## TiTa3Mn8 in P3m1
r2SCAN meta-GGA results
average DOS within approximately ±0.4 eV of the Fermi level: 0.835 states/eV per atom
spin polarization ratio near the Fermi energy: 30.38 %
largest on-site spin moment: 1.490 Bohr magnetons

## cubic PdSe2, Ge_Pd defect, 1 in 8
HSE06 hybrid DFT results
average DOS within approximately ±0.4 eV of the Fermi level: 0.437 states/eV per atom

## Ni7Au2 in P-31m, V_Ni^× defect (next to 6 Au and 6 Ni), 27-atom cell
r2SCAN+rVV10 results
average DOS within approximately ±0.4 eV of the Fermi level: 1.061 states/eV per atom
spin polarization ratio near the Fermi energy: -69.54 %
total spin magnetic moment of the cell: 15.33 Bohr magnetons
largest on-site spin moment: 0.884 Bohr magnetons

## Sc4Ir2PdZn in R-3m, neutral Zn vacancy, 32-atom cell
DFT (PBEsol) results
average DOS within approximately ±0.4 eV of the Fermi level: 0.565 states/eV per atom

## Ni6SiSb in P4/mmm, Cu substituting for Si, 1 in 4
HSE06 hybrid DFT results
average DOS within approximately ±0.4 eV of the Fermi level: 0.398 states/eV per atom

## CaScAu4 in P4/mmm
r2SCAN+SOC results
average DOS within approximately ±0.4 eV of the Fermi level: 0.428 states/eV per atom

## Ruddlesden–Popper Sr3V2O7
HSEsol results
average DOS within approximately ±0.4 eV of the Fermi level: 0.234 states/eV per atom

## Sc5Ag4Al in P4/mmm, neutral Ag vacancy (14-fold site), 40-atom cell
r2SCAN meta-GGA results
average DOS within approximately ±0.4 eV of the Fermi level: 0.811 states/eV per atom